SrMgPF (space group P4/nmm)
functional: HSE06
mean atomic volume: 20 Å^3/atom

ordered Hf0.25Zr0.75O2 (space group P1)
functional: r²SCAN
mean atomic volume: 11 Å^3/atom

IrGaGe (space group P4mm)
functional: GGA-PBEsol
mean atomic volume: 16 Å^3/atom

FeCoAs2 (space group Pmn21)
functional: r²SCAN
mean atomic volume: 13 Å^3/atom

LiTi6C5O2 (space group R3m)
functional: r²SCAN
mean atomic volume: 10 Å^3/atom

V12Co2GaSi (space group Fm-3)
functional: r²SCAN
mean atomic volume: 13 Å^3/atom

Na2GaAlSn4 (space group P21)
functional: r²SCAN
mean atomic volume: 27 Å^3/atom

CaTc2Ge2 (space group C2/m)
functional: r²SCAN
mean atomic volume: 18 Å^3/atom

Sn3Te2Se (space group Pnma)
functional: r²SCAN+rVV10
mean atomic volume: 31 Å^3/atom

Ta3Ni2Ge (space group Fd-3m)
functional: r²SCAN
mean atomic volume: 15 Å^3/atom

Tl2MgNiAl4F18 (space group P-1)
functional: r²SCAN
mean atomic volume: 12 Å^3/atom

CdZn2Ge3As2P4 (space group Fdd2)
functional: r²SCAN
mean atomic volume: 22 Å^3/atom